DFT results

Compound  Space group  System  Functional  Highest local vibrational mode (LVM) frequency with only this atom allowed to move [cm-1]  Einstein wavenumber along the intermediate principal axis (all other atoms fixed) [cm-1]  Single-atom vibrational frequency in the softest direction with all other atoms frozen [cm-1]
4H-carborundum  #186  C-on-Si antisite next to a C-on-Si antisite, 4H polytype, charge +1, C1 symmetry, atom: the defect's C with the shorter distance to its nearest C, with 3 C as neighbours  DFT (r2SCAN)  833  819  609
aluminium nitride (AlN)  -  substitutional Si on the Al site next to substitutional Li on the Al site, charge 0, C1 symmetry, atom: the defect's Si, with 4 N as neighbours  DFT (r2SCAN)  603  535  523
cubic boron nitride (BN)  #216  substitutional O on the N site next to substitutional O on the N site, charge 0, Cs symmetry, atom: the defect's O with the longer distance to its nearest B, with 3 B as neighbours  DFT (r2SCAN)  716  687  609
ordered Hf0.5Zr0.5O2  #7  substitutional Ta on the Hf site next to substitutional N on the O site, polar orthorhombic phase, Hf and Zr in alternate (001) planes, charge -2, at a 4-fold site of O, C1 symmetry, atom: the defect's N, with 1 Ta, 2 Zr, 1 Hf and 4 O as neighbours  DFT (r2SCAN)  693  565  531